Simulation summary

Within GGA-PBE, Eu2TiO4 (I4/mmm) is found to have a largest local moment of 6.49 μB, a saturation magnetisation μ_0M_s of 1.71 T, a magnitude of the spin polarization at the Fermi level of 90 % and an energy of the lowest non-ferromagnetic order relative to the ferromagnetic state of 8 meV per magnetic atom.

Ag₃F₁₄Ti₂ (P1̄) was studied in r2SCAN+U (remark: the magnetic order is undecided), where its largest local moment equals 0.48 μB and its saturation magnetisation μ_0M_s equals 0.03 T.